{"formula": "AgZnCdAlS₄", "sg": "I-4, No. 82", "xc": "HSE06", "effective mass of electrons [m₀]": 0.21}
{"formula": "AlGeO₃", "sg": "P-31m, No. 162", "xc": "GGA-PBEsol", "effective mass of electrons [m₀]": 0.40}
{"formula": "ordered Ba₀.₅Sr₀.₅NiO₃", "sg": "P-6m2, No. 187", "xc": "r²SCAN", "effective mass of electrons [m₀]": 1.48}
{"formula": "InAl₂P₂Sb", "sg": "Imm2, No. 44", "xc": "HSE06", "effective mass of electrons [m₀]": 0.18}
{"formula": "Pb5STe4", "sg": "C2/m", "xc": "GGA-PBEsol", "remark": "doubtful", "effective mass of electrons [m₀]": 0.12}
{"formula": "Ga₄AlBAs₄Sb₂", "sg": "Cm, No. 8", "xc": "r²SCAN", "effective mass of electrons [m₀]": 0.07}
{"formula": "SbSe2", "sg": "C2/m", "case": "sheet, 1 layer", "xc": "rev-vdW-DF2", "effective mass of electrons [m₀]": 0.32}
{"formula": "ordered In₀.₄Al₀.₆P₀.₈Sb₀.₂", "sg": "R3m, No. 160", "xc": "LDA", "effective mass of electrons [m₀]": 0.12}
{"formula": "MgLu2TiO6", "sg": "P21/c", "xc": "r²SCAN", "effective mass of electrons [m₀]": 1.95}
{"formula": "Bi2PoSe2", "sg": "R3m", "xc": "optB86b-vdW", "effective mass of electrons [m₀]": 0.21}
{"formula": "mercuric selenide", "sg": "Pnma, No. 62", "xc": "HISS", "effective mass of electrons [m₀]": 0.17, "experiment": "HgSe (F-43m): electron mass 0.03 m_e (density-of-states)"}
{"formula": "MgAcReO₆ (magnesium actinium rhenium oxide)", "sg": "P312, No. 149", "xc": "HSE06", "effective mass of electrons [m₀]": 1.12}
{"formula": "Fr₂MgSeS", "sg": "Ima2, No. 46", "xc": "GGA-PBEsol", "effective mass of electrons [m₀]": 0.22}
{"formula": "MgTi₃O₆ (magnesium titanium oxide)", "sg": "R-3, No. 148", "xc": "HSE06", "effective mass of electrons [m₀]": 1.77}
{"formula": "beta-tridymite silicon dioxide", "sg": "P6₃/mmc, No. 194", "xc": "r²SCAN", "effective mass of electrons [m₀]": 0.60, "experiment": "SiO2 (amorphous): electron mass 0.5 m_e (film, tunnelling effective mass, thermally grown thin oxide, Fowler-Nordheim tunnelling)"}
{"formula": "Hf₂PtNiSi₂ (hafnium platinum nickel silicide)", "sg": "R3m, No. 160", "xc": "HISS", "remark": "doubtful", "effective mass of electrons [m₀]": 0.92}
{"formula": "ordered Cd₀.₈Hg₀.₂S₀.₄Se₀.₆", "sg": "R3m, No. 160", "xc": "TASK", "effective mass of electrons [m₀]": 0.13}
{"formula": "LaTl₅Te₄ (lanthanum thallium telluride)", "sg": "C2/m, No. 12", "xc": "N12", "effective mass of electrons [m₀]": 0.47}
{"formula": "ordered LiHf₀.₂₅Ti₀.₇₅RhPb", "sg": "P-43m, No. 215", "xc": "GGA-PBEsol", "effective mass of electrons [m₀]": 1.05}
{"formula": "RuAsSe", "sg": "P21", "xc": "HSE06", "remark": "doubtful", "effective mass of electrons [m₀]": 2.11}
{"formula": "MgSn2Pb2Se5", "sg": "Cm", "xc": "r²SCAN", "effective mass of electrons [m₀]": 0.22}
{"formula": "Rb₂CuAuBr₆ (rubidium copper gold bromide)", "sg": "I4/mmm, No. 139", "xc": "LDA", "effective mass of electrons [m₀]": 0.44}
{"formula": "SnO", "sg": "Pca21", "xc": "r2SCAN+rVV10", "effective mass of electrons [m₀]": 0.49}
{"formula": "In2Ga2Te3S3", "sg": "Cm", "xc": "LDA", "remark": "doubtful: the gap is so narrow that the bands may be inverted", "effective mass of electrons [m₀]": 0.12}
{"formula": "arsenic(III) selenide", "sg": "P-3m1, No. 164", "case": "2D form, 2 layers thick", "xc": "GLLB-SC", "effective mass of electrons [m₀]": 0.11}
{"formula": "MgCd₂Cl₆ (magnesium cadmium chloride)", "sg": "C2/m, No. 12", "case": "2D form, 2 layers thick", "xc": "rVV10", "effective mass of electrons [m₀]": 0.43}
{"formula": "WSTe", "sg": "Imm2, No. 44", "xc": "r2SCAN+D3(BJ)", "effective mass of electrons [m₀]": 0.50}
{"formula": "Rb2PdSSe", "sg": "Cmc21", "xc": "HISS", "effective mass of electrons [m₀]": 0.68}
{"formula": "HgMgZn2Te4", "sg": "Pm", "xc": "HSE06", "effective mass of electrons [m₀]": 0.11}
{"formula": "ordered Sr₃As₀.₅P₁.₅", "sg": "Cm, No. 8", "xc": "GGA-PBEsol", "effective mass of electrons [m₀]": 0.43}
{"formula": "ordered InSe₀.₇₅S₀.₂₅", "sg": "Pm, No. 6", "xc": "HISS", "effective mass of electrons [m₀]": 0.16}
{"formula": "ZrPbO₄ (zirconium lead oxide)", "sg": "I4₁/a, No. 88", "xc": "SOGGA", "effective mass of electrons [m₀]": 0.37}